## hydrogen-passivated (2×1) reconstruction of the germanium (001) surface, outside the reaction site, reaction CH2CH(CH3)2* → H* + CH2C(CH3)2(g) (β-hydride elimination; the group's β H atom goes to the Ge atom that bore the alkyl) at the two atoms of one dimer (Ge-CH2CH(CH3)2 and Ge-H), 2.56 nm² cell
r²SCAN+rVV10 results
H–Ge distance for the bond formed in the reaction, in the product: 1.54 angstrom

## solid Ti(C9H19O4Si2)2(OSiMe3)2 (C9H19O4Si2 has SMILES C[Si](C)(C)OC(=O)C=C([O-])O[Si](C)(C)C), molecular crystal, space group C2/c, 2 formula units per primitive cell, hypothetical packing copied from the Zr analogue
r²SCAN-D4//rev-vdW-DF2 results
remark: the same calculation in rev-vdW-DF2 missed its lab check on differences between like compounds
sublimation energy excluding zero-point and thermal contributions: 121.1 kJ/mol
heat of sublimation at 298 K: 117.1 kJ/mol
van der Waals (D4) contribution to the static-lattice sublimation energy: 98.4 kJ/mol

## missing O atom near the Si(001) interface with nitrided SiO2, 0.9 Å into the Si from interface 1, at a site bonded to 2 Si
DFT-r2SCAN results
remark: one site in one model; the same calculation in HSE06 missed its lab check
spacing of the (q/q−1) and (q+1/q) charge transition levels, U_eff = ε(q/q−1) − ε(q+1/q), at q = -1: -1.40 eV

## CH3 adsorbed on Al/Sc-terminated Al3Sc(111) precovered with 2.5 (MeCp) per nm², 2.03 nm² cell
r²SCAN+rVV10//rev-vdW-DF2 results
remark: the same calculation in rev-vdW-DF2 missed its lab check on clean surfaces; the surface itself rearranges; may include a further rebuilding of the surface
E_ads (negative if bound): -1.81 eV

## rhombohedral perovskite LaAlO3, defect pair of fluorine incorporated on the oxygen sublattice and a lanthanum vacancy, in its lowest form at each charge
DFT-HSE06 results
remark: rough, as the host's stress is far from linear; the supercell may bias an open shell's anisotropy; not checked against measurements
min eig(Pij), elastic dipole tensor, q = -1, EF − E_VBM = 0 (positive for expansion): -3.5 eV
middle eigenvalue of the elastic dipole tensor, charge state -1, EF at the valence band maximum (positive for lattice expansion): -0.2 eV
maximum principal elastic dipole, charge -1, EF − E_VBM = 0 (positive for expansion): 2.6 eV

## 4H-SiC in P6_3mc, no. 186, cadmium incorporated on the silicon sublattice, 4H polytype, charge -2, on the Si site with 4 C at 1.88 to 1.89 Å, atom: C with 3 Si at 1.81 Å and 1 Cd at 2.15 Å, 2.2 Å from the defect
DFT-r2SCAN results
ground-state q_Bader(C): -2.56 e
change in C Bader charge relative to the perfect crystal: 0.17 e

## GaN, defect pair of manganese incorporated on the gallium sublattice and phosphorus incorporated on the nitrogen sublattice, charge +2, spin 1, about C3v symmetry, nucleus: Ga with 4 N at 1.91 to 2.02 Å, 2.96 Å from the atom with the most spin, mean of 3 alike
DFT-HSE06 results
CQ(⁶⁹Ga): 29.3 MHz
asymmetry parameter of the electric-field-gradient (EFG) tensor: 0.33
net unpaired spin inside the atomic Voronoi polyhedron: 0.008 electrons
s-orbital spin population in the atom's PAW sphere: 0.003 electrons
site-projected net spin of p character (PAW sphere): 0.007 electrons

## Mn replacing Co at the commensurate interface of B20 CoSi(001) with O-terminated α-quartz SiO2(0001), one solute atom per 1.54 nm², matched at 8:7 surface cells, rotated by 0°, SiO2 strained by 2.9% and 1.8%
DFT-PBEsol results
remark: not checked against measurements; an idealized interface, with no sites tried inside the SiO2; the partner has distorted; the host has moments that may be an artifact; the interface was relaxed in a higher electronic state
lowest segregation energy, referenced to a substitutional site in bulk CoSi (negative values favour segregation): -0.82 eV

## amorphous gallium zinc oxide with an atomic Ga:Zn ratio of 1:1, O atom (of a hydroxyl; neighbours Ga at 1.89 Å (which has 4 O), Ga at 1.92 Å (4 O); H at 0.982 Å; 0.98 Å from the defect) at interstitial H (charge +1; as a hydroxyl; nearest metals Ga at 2.4 Å, Ga at 2.5 Å, Ga at 2.6 Å, Zn at 2.9 Å and Zn at 3.1 Å)
DFT-r2SCAN results
remark: not checked against measurements; a learned potential made the glass; includes a lasting rearrangement of the glass; without the cell's charged background, about 0.2 eV higher per unit of positive charge; with the core hole its sign may differ
initial-state ΔBE(O 1s) vs. the O mean in the defect-free film: 1.12 eV
ΔEB(O 1s, initial state) with respect to the same site in the defect-free cell: 0.62 eV

## HfO2 on GaAs(110), As atom (bonded to 3 Ga at 2.44 to 2.48 Å; 0.0 Å from the defect's centre; 1.1 Å into the GaAs from the interface) at an As dangling bond (backed by three Ga) (charge 0; spin moment 1 μB; 1.1 Å into the GaAs from the interface) in a stack
DFT-HSE06 results
remark: one small model of the interface
ground-state As partial charge from intrinsic atomic orbitals: -0.04 e

## cubic Y2O3 in Ia-3, F on O's site next to Zr on Y's site, charge -1, spin 1/2, on the Y site with 6 O at a mean 2.28 Å, about C1 symmetry, nucleus: Zr with 5 O at 2.07 to 2.44 Å, part of the defect, 3.94 Å from the atom with the most spin
DD-PBE0 on HSE06 geometries results
remark: not checked against measurements
quadrupolar coupling constant of ⁹¹Zr: -75.8 MHz

## amorphous indium zinc oxide with an atomic In:Zn ratio of 1:3, O atom (neighbours Zn at 1.89 Å (which has 3 O), Zn at 1.91 Å (4 O), Zn at 1.92 Å (4 O); 2.89 Å from the defect) at an O vacancy holding one H (charge -1; as H on metal; the missing O was bonded to 1 In and 3 Zn; nearest metals Zn at 1.5 Å, Zn at 1.9 Å, In at 2.2 Å, Zn at 2.7 Å and Zn at 2.9 Å)
HSE06 on r²SCAN geometries results
remark: such values missed their lab check; a learned potential made the glass; it may ionize in a larger cell; metals trap two of the electrons, and in HSE06 such forms are almost never as stable as charge +1; the sign means little, as η is near 1
¹⁷O quadrupole coupling constant (C_Q): 2.67 MHz
EFG tensor asymmetry: 0.92

## aqueous conversion of [Sr(C2O4)(OH)(H2O)5]⁻ (distorted dodecahedral, singlet, ligand bound by 2 carboxyl O) to [Sr(C2O4)(OH)(H2O)6]⁻ (square antiprismatic, singlet, ligand bound by 1 carboxyl O), balanced by liquid water; ligand, in any protonation state: oxalate
r²SCAN-D4/SMD//B3LYP-D4 with no outer waters results
remark: not checked against measurements
standard Gibbs free energy change at 25 °C: 4.4 kJ/mol

## V_O–2F complex near the SiO2/4H-SiC(11-20) interface, 0.6 Å into the amorphous SiO2 from interface 1
HISS results
remark: one site in one model; one charge is only metastable; includes a wider rearrangement of the stack; its rebonding leaves an atom further out short of a bond; the same calculation in HSE06 missed its lab check
(+1/0) charge transition level above the VBM of 4H-SiC: -0.38 eV

## sapphire (Al2O3), defect pair of fluorine incorporated on the oxygen sublattice and magnesium incorporated on the aluminum sublattice, charge +1, spin 1/2, about C1 symmetry, nucleus: Al with 6 O at 1.85 to 1.95 Å, 1.94 Å from the atom with the most spin
PBEsol on HSE06 geometries results
remark: HSE06, which gave the structure, may spread the hole too far
²⁷Al nuclear quadrupole coupling constant (NQCC): 2.76 MHz
net unpaired spin inside the atomic Voronoi polyhedron: -0.003 electrons

## clean (110)-oriented InP surface, reaction Mg(C5H5)2(g) → MgC5H5* + C5H5* (dissociative adsorption; MgC5H5 goes to the In atom and C5H5 to the P atom) at two top atoms that face each other across a trough (bare In and bare P), 1.47 nm² cell
r²SCAN+rVV10 results
Mg-In distance in the product between the atoms that were meant to bond: 3.34 Å
C–P distance for the bond formed in the reaction, in the product: 1.99 angstrom